Crystal & Space group & Method & Result \\
\hline
ScAgCaSe3 & #63 & DFT-r2SCAN & electric field gradient Vzz at Ag 4.03 ×10²¹ V/m²; Ag quadrupolar asymmetry parameter ηQ 0.23; electric field gradient Vzz at Ca 1.27 ×10²¹ V/m²; Ca quadrupolar asymmetry parameter ηQ 0.74; Ca quadrupolar coupling constant CQ (absolute value) 1.25 MHz; highest pure quadrupole resonance frequency of calcium 0.252 MHz \\
Li2MnVP2O8F2 & #2 & r2SCAN+U & electric field gradient Vzz at P 0.82 ×10²¹ V/m²; P quadrupolar asymmetry parameter ηQ 0.59; electric field gradient Vzz at F 6.33 ×10²¹ V/m²; F quadrupolar asymmetry parameter ηQ 0.51 \\